Computed values

*HCHO → *CH2 + *O over Ir(211) by optB88-vdW//rev-vdW-DF2 (remark: not checked against measurements) => reaction energy (each species adsorbed separately) -0.67 eV
*CHNH2 → *CHNH + *H over Rh(111) by harmonic transition-state theory on RPBE//rev-vdW-DF2 => log10 of the forward rate constant in s⁻¹ (200 °C) 4.3, log10 of the forward rate constant in s⁻¹ (300 °C) 5.9, log10 of the forward rate constant in s⁻¹ (400 °C) 7.1, log10 of the backward rate constant in s⁻¹ (300 °C, per site at unit coverages) 4.5
CoCp(CO)2 adsorbed on bare Ru(0001), 0.99 intact molecules per nm² by vdW-DF2 (remark: at best metastable, as a reacted form is lower in r2SCAN+rVV10) => shortest bond from adsorbate C to surface Ru 2.17 Å
Co(0001) (clean surface), Si atom (in SiH3; bonded to 3 H, and to 3 Co of the surface) of reacted SiH4 (split into SiH3 (on Co) and H (on Co)), surface coverage 1.19 nm⁻² by r2SCAN ΔSCF on r2SCAN+rVV10 geometries (remark: its lab check passed, but had no case like this; other products may be lower) => core-level Si 2p3/2 binding energy (from the Fermi level, calibrated to one measured line) 99.66 eV
gas-phase reaction Ta(NtBu)(OtBu)3 → Ta(NtBu)(OH)(OtBu)2 + Me2C=CH2 by PBE0-D3(BJ) (remark: not checked against measurements) => reaction enthalpy at 298 K 81.9 kJ/mol, reaction entropy at 298 K and 1 bar 203 J/(mol K)
gas-phase reaction Si(NMe2)4 → Si(NMe2)3 + NMe2 by r2SCAN-D4//PBE0-D3(BJ) (remark: not checked against measurements) => bond dissociation enthalpy at 298 K 373.0 kJ/mol
gas-phase dissociative ionization e⁻ + Si(OMe)3(OEt) → Si(OMe)2(OEt) + OCH3⁺ (rearranged) + 2 e⁻ by ωB97M-V//ωB97X-D3(BJ) (remark: not checked against measurements) => thermochemical threshold energy at 0 K 12.54 eV
unsupported 8-cation-layer HfO2 (112) slab cleaved from the tetragonal P42/nmc phase, orientation given for a 3.6 × 3.6 × 5.2 Å bulk cell, each surface carrying 3 adsorbed HF per 36 Å² by r2SCAN+rVV10 (remark: not checked against measurements; it may have no barrier to the lower form; only metastable) => mean bond length of F bound to 1 cation (at the surface) 1.99 Å, mean Bader charge of F bound to 1 cation (at the surface) -0.74 e, mean bond length of F bound to 2 cations (at the surface) 2.17 Å, mean Bader charge of F bound to 2 cations (at the surface) -0.77 e, mean bond length of O bound to 3 cations (at the surface) 2.06 Å, mean Bader charge of O bound to 3 cations (at the surface) -1.29 e
gas-phase dissociative electron attachment e⁻ + GeCl3(dmp) → GeCl3⁻ + dmp, dmp: 3-dimethylaminopropyl by r2SCAN-D4//ωB97X-D3(BJ) (remark: not checked against measurements) => thermochemical threshold energy at 0 K -0.64 eV
gaseous LaOBr⁺, doublet, cation of: bromooxolanthanum by ωB97X-D3(BJ) => harmonic wavenumber (mode 1 of 3 in ascending order) 80 cm-1, harmonic wavenumber (mode 2 of 3 in ascending order) 290 cm-1, harmonic wavenumber (mode 3 of 3 in ascending order) 556 cm-1
otherwise H-covered Si(001)-2×1, reaction Cl* + H* → HCl(g) (recombinative desorption; both atoms leave one Si atom) with both atoms from the first of two neighbouring top atoms that aren't dimerised (SiH-Cl and GeH-H), 2.36 nm² cell by transition-state theory on ωB97M-V//r2SCAN+rVV10 with a CCSD(T) cluster correction (remark: r2SCAN+rVV10 missed its lab check on barriers) => log10 of the rate constant of crossing the barrier in s⁻¹ (400 °C) -7.8, log10 of the rate constant of crossing the barrier in s⁻¹ (600 °C) -2.8, log10 of the rate constant of crossing the barrier in s⁻¹ (800 °C) 0.3, log10 of the rate constant of crossing the barrier in s⁻¹ (1000 °C) 2.5
pristine wurtzite ZnO(10-10), reaction Zn* + 2 HCl(g) + THF(g) → Zn vacancy holding 2 H + ZnCl2(THF)(g) at a top Zn atom (originally bonded to 3 O), 1.34 nm² slab cell by RPBE//r2SCAN+rVV10 (remark: not checked against measurements) => overall reaction energy per atom removed -1.97 eV
gas-phase dissociation MgEtCl⁻ → MgCl + C2H5⁻ by ωB97M-V//ωB97X-D3(BJ) (remark: not checked against measurements) => dissociation energy at 0 K 3.17 eV
oxygen vacancy in an Mo(110)/m-HfO2(010)/Mo(110) electrode stack, in the m-HfO2 dielectric, 6.2 Å from the terminating plane of the electrode at interface 1, first shell of 3 Hf, density per area 9.4×10¹³ cm⁻² by r²SCAN (remark: one site in one model; only metastable here; not checked against measurements) => formation energy at the electrode's Fermi level (against O2 molecules) 6.70 eV, scavenging energy to move this site's O into the electrode (negative if favourable) (between the electrode's inner atoms) 5.92 eV, energy to move this site's O to the nearer interface (negative if favourable) 2.01 eV
gas-phase reaction Co(CO)2(NO)(N2) → Co(CO)(NO)(N2) + CO by ωB97M-V//PBE0-D3(BJ) (remark: this method missed its lab check; the functionals disagree widely; spin-contaminated) => bond dissociation enthalpy at 298 K 112.8 kJ/mol, Gibbs energy of reaction at 298 K and 1 bar 65 kJ/mol, Gibbs energy of reaction at 500 K and 1 bar 31 kJ/mol, Gibbs energy of reaction at 700 K and 1 bar -2 kJ/mol
the reaction AlHBr2* → AlHBr* + Br* on Mo(110) by harmonic transition-state theory on optB88-vdW//rev-vdW-DF2 (remark: the same calculation in rev-vdW-DF2 missed its lab check on barriers; a bond is so stretched that an adsorbate may be little more than its pieces; the saddle is mainly another motion than the bond's breaking) => log10 of the backward rate constant in s⁻¹ (300 °C, per site at unit coverages) 6.7
gaseous SiH(OMe)3, name: trimethoxysilane by ωB97X-D3(BJ) => largest O-Si-O angle 113 degrees
α-quartz SiO2 in P3221, As on Si's site next to a vacancy of O, net spin 1 μB at charge 0 and 0 μB at charge -1 by HSE06 => mass-weighted displacement ΔQ between the charge states (0/-1) 4.39 amu^½ Å, largest displacement of an atom between the charge states (0/-1) 0.41 Å
regular Si–Si pair bond in the near-interface region of Si4O5N2 on Si(001), 1.0 Å into the Si from interface 1, total charge 0, reaction: Si-Si + H2 → Si-H + H-Si by r²SCAN (remark: one path at one site in one model; only H's modes are counted; not checked against measurements) => zero-point correction to the forward barrier (with hydrogen) 0.010 eV, zero-point correction to the forward barrier (with deuterium) 0.007 eV, zero-point correction to the reverse barrier (with hydrogen) -0.096 eV, zero-point correction to the reverse barrier (with deuterium) -0.068 eV, zero-point correction to the reaction energy (with hydrogen) 0.106 eV, zero-point correction to the reaction energy (with deuterium) 0.075 eV
second intermediate in the aqueous cleavage of the Si-Si bond of SiH-Si across the dimer of a nine-atom cage cut from Si(100) and capped with H (a cluster model of silicon) by OH⁻, 3 further explicit waters, etchant at 1 mol/L, associative path; at this point: with the bond broken and a new group on the center by B3LYP-D4/C-PCM => Si-Si distance (bond to the leaving group) 4.001 Å, Si-O distance (new bond) 1.682 Å, angle between the new bond and the bond to the leaving group 51 degrees
hydrogen interstitial (H_i) in amorphous In-Zn oxide with In:Zn = 1:3, structure 4, 153 atoms per cell, EF = EC, μ = ½E(H2) by HISS (remark: a learned potential made the glass; not checked against measurements; includes a lasting rearrangement of the glass) => formation energy at the most stable site (charge -1, as a hydroxyl beside two trapped electrons) 0.65 eV
w-AlN, Gd at the Al position (GdAl), defect charge q = 0, n_def = 1 × 10^20 cm^-3, orientation-averaged by HSE06 (partly with r2SCAN force constants) + T-matrix and Boltzmann transport (remark: the same calculation in r2SCAN missed its lab check) => lattice thermal conductivity at 200 K 142 W/(m K), lattice thermal conductivity at 400 K 93.6 W/(m K), lattice thermal conductivity at 600 K 69.5 W/(m K)
gas-phase dissociative electron attachment e⁻ + SeMe(NHMe) → SeMe⁻ + NHMe by PBE0-D3(BJ)//ωB97X-D3(BJ) (remark: not checked against measurements) => thermochemical threshold energy at 0 K 0.52 eV
free pair of neutral potassium and rubidium atoms, for the lowest-energy unrestricted determinant found by scalar-relativistic CCSD(T) (remark: unlike r2SCAN's) => net number of unpaired spins (0.4 Å apart) 0.00, net number of unpaired spins (1.1 Å apart) 2
Nb2Be17 in R-3m, r2SCAN-optimized geometry by r2SCAN + spin-orbit coupling => product ρλ of resistivity and mean free path (constant mean free path, along a) 15.8 ×10⁻¹⁶ Ω m², product ρλ of resistivity and mean free path (constant mean free path, along c) 14.1 ×10⁻¹⁶ Ω m², product ρλ of resistivity and mean free path (constant mean free path, from the conductivity's mean over directions) 15.2 ×10⁻¹⁶ Ω m²
an adatom of Pd on free-standing monolayer h-BN by HSE06 (remark: such sites, shapes and spins missed their lab check) => net spin moment (charge -1) 1 μB, distance from the Pd atom to its nearest neighbour, B (charge -1) 2.09 Å, Bader charge of the Pd atom (charge -1) -0.59 e
antimonselite (Sb2Se3), Y at the Sb position (YSb), 4c site, 6 selenium neighbours, average distance 2.95 Å, chemical potentials fixed at the pure-element values by rev-vdW-DF2 with HSE06 band edges (remark: not checked against measurements) => formation energy with Fermi level in mid gap -3.96 eV, most stable charge with Fermi level in mid gap 0.00 e
gaseous MnCl(CO)3⁻, doublet, anion of: tricarbonylchloromanganese by ωB97X-D3(BJ) => Hirshfeld charge on the Mn atom -0.04 e, Hirshfeld charge on the Cl atom -0.39 e, Hirshfeld charge on each carbonyl ligand -0.19 e, Hirshfeld spin population on the Mn atom 0.89, Hirshfeld spin population on the Cl atom 0.06, lowest Hirshfeld spin population on one carbonyl ligand -0.03
the aqueous cleavage of the Si-N bond of Si(NH2)F2-N(SiH3)2 (a cluster model of silicon nitride) by HF with H3O⁺, 3 further explicit waters, etchant at 1 mol/L, its parts already together, an alternative to the lowest path found, associative path by ωB97M-V/C-PCM//B3LYP-D4 (remark: this method missed its lab check; ωB97M-V's Si-N barriers are far below those from measured etch rates) => Gibbs energy barrier at 25 °C (largest rise from the reactants or any minimum reached first) 50.4 kJ/mol
NO* + * → N* + O* on Co/Si-terminated CoSi(100), with * a surface site by RPBE//rev-vdW-DF2 => activation barrier from the adsorbed reactant 1.24 eV
amorphous In-Zn oxide (In:Zn = 2:1), O atom (bonded to 3 In; 2.58 Å from the defect) at an O vacancy holding one H (charge -1; as H on metal; the missing O was bonded to 3 In; nearest metals In at 1.5 Å, In at 2.1 Å, In at 2.4 Å, Zn at 2.4 Å and In at 3.6 Å) by LAK on r2SCAN geometries (remark: such values missed their lab check; a learned potential made the glass; it may ionize in a larger cell; metals trap two of the electrons, and in HSE06 such forms are almost never as stable as charge +1; includes a lasting rearrangement of the glass) => quadrupole coupling C_Q of ¹⁷O 4.20 MHz
single Cr atom on freestanding 1T-SnS2 monolayer with one S vacancy in the top S layer, adsorbed from below by r2SCAN+rVV10 => Bader charge of Cr 1.16 e, Hirshfeld moment of Cr 3.49 μB, net spin moment 4 μB, shortest Cr-S distance 2.30 Å, shortest Cr-Sn distance 2.77 Å